DFT results

* AgSc2CSn [P4/mmm]: HSE06 (remark: doubtful: it includes the strain energy of another functional's geometry) formation energy -0.38 eV per atom
* Hf₂FeCu [#123]: PBEsol formation energy -0.22 eV per atom
* BeAg₂VSe₄ [#82]: MACE-MPA-0 (machine-learned potential) formation energy -0.41 eV per atom
* SrHOF [#186]: RPA@r2SCAN formation energy -2.74 eV per atom
* Cd₄STe₃ [#160]: MACE-MPA-0 (machine-learned potential) formation energy -0.49 eV per atom
* Zr₅CrN₆ [#12]: vdW-DF2 (remark: not the ground state; doubtful: it includes the strain energy of another functional's geometry) formation energy -1.40 eV per atom
* Ca₂Au₅Al₂ [#123]: LDA formation energy -0.62 eV per atom
* Ga₅N₃As₂ [#5]: PBEsol formation energy -0.27 eV per atom
* Ca₃Ga [#123]: HSE06 formation energy -0.23 eV per atom
* Sn₂Cd₃Se₂Te₃ [#12]: PET-OMAD-S (machine-learned potential) formation energy -0.35 eV per atom
* Ba3Ga2Ge2 [Immm]: r2SCAN formation energy -0.68 eV per atom
* Sc₃Sb₂Te [#164]: PBEsol formation energy -1.08 eV per atom
* PbBiAsO₅ [#2]: r2SCAN+rVV10 (remark: doubtful: it includes the strain energy of another functional's geometry) formation energy -1.51 eV per atom
* SnC [P63/mmc]: LDA (remark: doubtful: it includes the strain energy of another functional's geometry) formation energy 1.33 eV per atom
* RbKNaSb [#186]: rSCAN formation energy -0.54 eV per atom
* Y₃MnAl₃Ga₂ [#189]: MACE-MPA-0 (machine-learned potential) formation energy -0.54 eV per atom